Computed values

cadmium substituting for aluminum at the 180-degree domain wall on (11-20) in wurtzite AlN (the armchair inversion boundary, charge -1, one defect per 107 Å² of wall, wall moving held flat) was studied in HSE06 on r²SCAN+rVV10 geometries (remark: not checked against measurements; uncorrected for its images' field, which can attract the wall), where its easier-direction activation barrier for a domain-wall step across the defect equals 1.972 eV, its energy barrier for the domain wall to step through the defect in the harder direction equals 1.972 eV, its overall energy barrier for the domain wall to pass the defect, easier direction equals 2.269 eV and its highest overall energy barrier for domain-wall motion past the defect in the harder direction equals 2.269 eV. Within PBEsol on r²SCAN+rVV10 geometries, zinc substituting for gallium at the 180-degree domain wall on (21-30) in wurtzite GaN (an IDB* with a kink every 2½ cells, whose step moves those kinks, charge -1, one defect per 87 Å² of wall) (remark: not checked against measurements; uncorrected for its images' field, which can attract the wall) is found to have an easier-direction activation barrier for a domain-wall step across the defect of 1.036 eV, an energy barrier for the domain wall to step through the defect in the harder direction of 1.039 eV, an overall energy barrier for the domain wall to pass the defect, easier direction of 1.198 eV and a highest overall energy barrier for domain-wall motion past the defect in the harder direction of 1.237 eV. Cr in place of Hf at the 180° domain wall on (010) in polar orthorhombic (Pca21) Hf0.5Zr0.5O2 (with the tetragonal pattern reversed and the polar layers in register, which is locally Pbca, cations ordered in planes that alternate along c, charge -1, defect at (0, 0, 0) of the non-polar parent's cell, one defect per 53 Å² of wall, wall moving with oxygen crossing the cation plane) was studied in HSE06 on r²SCAN+rVV10 geometries (remark: not checked against measurements; uncorrected for its images' field, which can attract the wall), where its easier-direction activation barrier for a domain-wall step across the defect equals 0.753 eV, its energy barrier for the domain wall to step through the defect in the harder direction equals 0.908 eV, its overall energy barrier for the domain wall to pass the defect, easier direction equals 1.015 eV and its highest overall energy barrier for domain-wall motion past the defect in the harder direction equals 1.028 eV. Within PBEsol on r²SCAN+rVV10 geometries, W_Hf at the 180° domain wall on (100) in polar orthorhombic HfO<sub>2</sub> (space group Pca2_1) (with the tetragonal pattern reversed and the polar layers in register, charge +2, defect at (0, 0, 0) of the non-polar parent's cell, one defect per 51 Å² of wall, wall moving with oxygen crossing the cation plane) (remark: not checked against measurements; uncorrected for its images' field, which can attract the wall) is found to have an easier-direction activation barrier for a domain-wall step across the defect of 0.161 eV, an energy barrier for the domain wall to step through the defect in the harder direction of 0.276 eV, an overall energy barrier for the domain wall to pass the defect, easier direction of 0.262 eV and a highest overall energy barrier for domain-wall motion past the defect in the harder direction of 0.276 eV.